First-principles data

Q: What does r²SCAN give for CaIrSn2 (Cmcm)?
A: The magnetic moment per atom is 0.0 μB per atom.

Q: What does r²SCAN give for B2 LuMg (Pm-3m)?
A: The magnetic moment per atom is 0.0 μB per atom.

Task: estimate the HSE06 result for PbSn₃O₈ (P3₂21, trigonal).
Answer: magnetic moment per atom 0.0 μB per atom

Q: What does r²SCAN give for ordered Mg₀.₂₅Cd₀.₇₅Se (P4̄3m, cubic)?
A: The magnetic moment per atom is 0.0 μB per atom.